r²SCAN+rVV10 predicts that BaMgMo6S8 [P1] has a formation energy from the elements of -1.08 eV atom⁻¹. HSE06 gives ZnTeO4 [P21/c] a calculated VBM–CBM gap of 2.55 eV.